{"formula": "HfTaN2", "sg": "No. 187", "xc": "DFT (PBEsol)", "lowest optical phonon at the zone centre (negative if imaginary) [cm⁻¹]": 121.0}
{"formula": "HgZnSSe", "sg": "No. 160", "case": "+3% biaxial strain in the (0001) plane", "xc": "CHGNet 0.3.0 (machine-learned potential)", "lowest optical phonon at the zone centre (negative if imaginary) [cm⁻¹]": 29.52}
{"formula": "GaAl2", "sg": "No. 164", "case": "+3% uniaxial strain along [0001]", "xc": "DFT (PBEsol)", "lowest optical phonon at the zone centre (negative if imaginary) [cm⁻¹]": 59.38}
{"formula": "L10 NiCu", "sg": "P4/mmm", "case": "+1.5% biaxial strain in the (100) plane", "xc": "EAM (force field)", "lowest optical phonon at the zone centre (negative if imaginary) [cm⁻¹]": 171.7}
{"formula": "PdMg4", "sg": "Ccce", "xc": "DFT (PBEsol)", "lowest optical phonon at the zone centre (negative if imaginary) [cm⁻¹]": 34.86}
{"formula": "PbHgSeTe", "sg": "No. 156", "xc": "MACE-MPA-0 (machine-learned potential)", "lowest optical phonon at the zone centre (negative if imaginary) [cm⁻¹]": 18.04}
{"formula": "Cu", "sg": "No. 227", "xc": "DFT (PBEsol)", "lowest optical phonon at the zone centre (negative if imaginary) [cm⁻¹]": -57.60}
{"formula": "Sn2CdSeTe2", "sg": "No. 156", "case": "on the lattice of Sn2GeSeTe2", "xc": "DFT (PBE)", "lowest optical phonon at the zone centre (negative if imaginary) [cm⁻¹]": 42.48}
{"formula": "MgTiInC", "sg": "No. 187", "xc": "SevenNet-l3i5 (machine-learned potential)", "lowest optical phonon at the zone centre (negative if imaginary) [cm⁻¹]": 31.76}
{"formula": "ordered PbS0.75Se0.25", "sg": "No. 12", "xc": "SevenNet-l3i5 (machine-learned potential)", "lowest optical phonon at the zone centre (negative if imaginary) [cm⁻¹]": 23.10}
{"formula": "MgZnAl4O8", "sg": "No. 216", "xc": "DFT (PBEsol)", "lowest optical phonon at the zone centre (negative if imaginary) [cm⁻¹]": 202.4, "mean electronic relative permittivity": 3.272, "long-wavelength refractive index (mean over directions)": 1.809, "birefringence (extraordinary less ordinary index)": 0.000}
{"formula": "HfSeO", "case": "sheet", "xc": "DFT (PBE)", "lowest optical phonon at the zone centre (negative if imaginary) [cm⁻¹]": 125.4}